Calculated properties

[transition-state theory on r²SCAN+rVV10] bare Co(0001) surface, reaction BH3 → BH2* + H* (dissociative adsorption), cell cross-section 0.84 nm² parallel to the surface (remark: this method missed its lab check on barriers): log10 k (s⁻¹) for barrier crossing from the adsorbed state, 100 °C = 10.4, log10 k (s⁻¹) for barrier crossing from the adsorbed state, 200 °C = 11.1, log10 k (s⁻¹) for barrier crossing from the adsorbed state, 300 °C = 11.5, log10 k (s⁻¹) for barrier crossing from the adsorbed state, 400 °C = 11.9
[PBEsol at r²SCAN's lattice] wurtzite zinc monoxide, Ag incorporated on the Zn sublattice complexed with Na incorporated on the Zn sublattice, q = 0, point group Cs: interatomic distance d_Na–O from the defect Na, averaged over 4 adjacent O atoms = 2.203 angstrom
[ωB97X-D3(BJ)] the product complex of the gas-phase ligand exchange IrH2F4 + AlH3 → IrH3F3 + AlH2F, doublet: scissile Ir–F bond distance = 3.67 angstrom, Ir-F MBO (bond broken on reaction) = 0.00, scissile Al–H bond distance = 4.10 angstrom, Al-H MBO (bond broken on reaction) = 0.00, iridium–hydrogen distance for the bond that the reaction forms = 1.59 angstrom, Ir-H Mayer bond order (bond formed by the reaction) = 0.69
[r²SCAN molecular dynamics] Si0.5Ge0.5(100)-(2×1) with one H per dimer atom and 0.8 Cl per nm² substituted for H, recoil ejection of SiCl from the surface, recoil: 8.045 eV to whole SiCl, direction: outward normal, Si-Ge bonds to surface: 3, depth of group's Si below highest atom: 1.94 Å, cell: 1.22 nm², temperature: 0 K, one trajectory: outward normal displacement Δz of SiCl at 10.32 fs = 0.50 angstrom, outward normal displacement Δz of SiCl at 23.74 fs = 1.07 angstrom, outward normal displacement Δz of SiCl at 36.56 fs = 1.52 angstrom, outward normal displacement Δz of SiCl at 54.16 fs = 2.03 angstrom, outward normal displacement Δz of SiCl at 73.96 fs = 2.52 angstrom, outward normal displacement Δz of SiCl at 98.16 fs = 3.01 angstrom
[r²SCAN+rVV10] clean GaN (10-10), gain peak (mostly the O-H stretch of weakly hydrogen-bonded OH bonded to Ga) in the infrared difference spectrum (after less before, reacting groups only, field normal to the surface, 20 cm-1 line width) of the step H2O(g) → OH* + H* (at two bonded surface atoms (bare Ga and bare N)), cell covering 1.3 square nanometres (remark: not checked against measurements; the product may have lower forms): IR intensity gain per cell, expressed as a single line of equal peak height = 1.1 km/mol
[DFT-r2SCAN] 4H-SiC (space group P63mc), Mg on Si's site next to vanadium (V, which isn't a vacancy) on Si's site, 4H polytype, charge 0, Cs symmetry, local vibrational mode: the 3rd highest of 3, mostly of atoms other than the defect's Mg, in a phonon gap (remark: its lab check passed, but had no case like this; a nearby empty level may soften the modes too much): harmonic wavenumber shift Δν̃ of the ²⁶Mg-labelled defect relative to the ²⁴Mg defect = -0.7 cm⁻¹
[rev-vdW-DF2] the reaction Ir(C2H4)2(acac)* → Ir(C2H4)2* + acac* on Ir(211) precovered with 2.2 Si per nm², 1.82 nm² cell, acac: acetylacetonate (remark: this method missed its lab check on clean surfaces' barriers): ETS − E(gas-phase reactant) = -3.07 eV
[DFT-r2SCAN] CuAu-I ordered InGaAs2, Sn incorporated on the In sublattice complexed with H at an interstitial site, alternating In and Ga (001) planes (real alloy largely random), charge state 0 (remark: such values missed their lab check; one k-point can split like atoms by about 0.3 eV): As 3d binding energy shift from the defect-free crystal in the initial-state approximation, for one atom 2.7 Å from the defect centre (lower value of 2 site types at this distance) = 0.07 eV, initial-state ΔEB(As 3d) w.r.t. perfect crystal (avg. of 2 atoms at r = 2.7 Å from defect center, higher-valued of 2 site types at this r) = 0.17 eV, initial-state As 3d core-level binding energy shift relative to the pristine crystal for an atom 3.6 Å from the defect center = 0.01 eV, As 3d binding-energy shift from the defect-free crystal in the initial-state approximation (average of 2 atoms 3.7 Å from the defect center) = -0.02 eV, initial-state As 3d core-level binding energy shift relative to the pristine crystal for an atom 3.8 Å from the defect center = -0.03 eV, initial-state As 3d core-level binding energy shift relative to the pristine crystal for an atom 5.5 Å from the defect center = -0.05 eV
[r²SCAN+rVV10 with PBEsol's Born charges and ε∞] anatase TiO2 co-doped with 1 Zn and 1 W on Ti sites per 16 formula units, lowest-energy arrangement found, stress-free, space group Pmm2, ideal anatase cell axes with a ≤ b, single domain at 0 K and fixed strain (remark: this method missed its lab check): mean static dielectric constant ε0 = 47.4, zero-frequency relative permittivity along a = 68.6, static permittivity εb = 48.9, static dielectric constant along c = 24.8
[DFT-r2SCAN] non-crystalline In-Ga oxide of metal composition In:Ga = 1:2, O atom (bonded to 4 In; 3.05 Å from the defect) at an O vacancy (charge +2; the missing O was bonded to 1 In and 3 Ga; nearest metals Ga at 1.8 Å, Ga at 2.3 Å, In at 2.8 Å, Ga at 3.2 Å and Ga at 3.5 Å) (remark: not checked against measurements; a learned potential made the glass; without the cell's charged background, about 0.2 eV higher per unit of positive charge; with the core hole its sign may differ): O 1s XPS binding energy shift (initial-state approximation) referenced to the mean of all O sites in the defect-free film = 0.41 eV, initial-state contribution to the O 1s binding energy shift, referenced to the same atom with no defect present = 0.04 eV
[r²SCAN ΔSCF on r²SCAN+rVV10 geometries] AlN(10-10) with coadsorbed NH2 and H, one on each first-layer Al and N atom, respectively, Hf atom (bonded to 4 N, and to N of the surface) of intact adsorbed Hf(NMe2)4, θ = 1.08 nm⁻² (remark: its lab check passed, but had no case like this; its calibration, in a metal, may not carry over; less sure for a transition metal in a compound): EB(Hf 4f7/2) (adsorbate-free surface E_vac = 0, calibrated to one experimental line) = 18.94 eV
[r²SCAN with HSE06 band edges] monoclinic YAl3N4 (space group Cm), Rh incorporated on the Y sublattice, atomically ordered alloy (remark: a charge may not be stable): lowest stable charge state q = -3 e
[DFT-r2SCAN] Rh at the Σ19 (116)[1-10] symmetric tilt grain boundary in bcc Mo, one impurity atom per 0.61 nm² (remark: not checked against measurements): segregation energy to the free surface, referenced to a substitutional solute in bulk Mo, most favourable site on either fracture surface (negative favours segregation) = -1.79 eV
[CCSD(T)//ωB97X-D3(BJ)] the gas-phase dissociation TiF4(AsH3) → TiF4 + AsH3 (remark: not checked against measurements; some of this molecule's thresholds have a large triples correction): bond dissociation energy (BDE) at 0 K = 0.14 eV
[ωB97M-V without VV10//ωB97X-D3(BJ)] gaseous Cu(thd)2, name: bis(2,2,6,6-tetramethyl-3,5-heptanedionato)copper (remark: not checked against measurements): static isotropic electronic polarizability α_iso = 47.3 Å3
[r²SCAN+rVV10] a shorted capacitor of polar (Pca21) Hf0.5Zr0.5O2 (111) between Pt(111) electrodes, 6 cation planes thick, ordered alloy, fcc Pt strained to fit the film, abrupt single-domain model, polarization counted from cubic fluorite, with La in place of all the outermost cations and 1/2 O removed for each outermost cation at its top interface, polarized away from the top interface, planes counted from the interface that the polarization points away from (remark: not checked against measurements): local density of states at the Fermi energy in cation plane 1 = 0.035 per eV per cation, local density of states at the Fermi energy in cation plane 2 = 0.00098 per eV per cation, local density of states at the Fermi energy in cation plane 3 = 6e-05 per eV per cation, local density of states at the Fermi energy in cation plane 4 = 0.00015 per eV per cation, local density of states at the Fermi energy in cation plane 5 = 0.0025 per eV per cation, local density of states at the Fermi energy in cation plane 6 = 0.034 per eV per cation